Calculated properties

PBEsol predicts that a neutral vacant Hg site (VHg) in Hg2 S1 Se1 (P-4m2, #115) (32-atom cell) has an average outward displacement of the defect's nearest neighbors of -0.220 angstrom and a largest host-atom relaxation distance of 0.320 angstrom.
PBE gives a neutral vacant Ge site (VGe) (site 2 of 15) in Ge15 Si1 (P3m1, #156) (48-atom cell) an average outward displacement of the defect's nearest neighbors of -0.603 angstrom and a largest host-atom relaxation distance of 2.188 angstrom.
PBEsol predicts that a neutral vacant Nb site (VNb) (next to 6 P) in As1 Nb3 P3 Ta1 (Pmm2, #25) (32-atom cell) has an average outward displacement of the defect's nearest neighbors of -0.041 angstrom and a largest host-atom relaxation distance of 0.078 angstrom.
PBE gives a neutral vacant Pt site (VPt) (6-fold site) in NiPt3Si4 (nickel platinum silicide) (I4mm, #107) (32-atom cell) an average outward displacement of the defect's nearest neighbors of -0.059 angstrom and a largest host-atom relaxation distance of 0.197 angstrom.